DFT results

Crystal, Symmetry, Case, Functional, Remark, Specific surface energy [J m⁻²]
monoclinic ordered MgSe0.75Te0.25, Cm, "(010) facet, film 10.8 angstroms in thickness", LDA, doubtful: it includes the strain energy of another functional's geometry, 0.5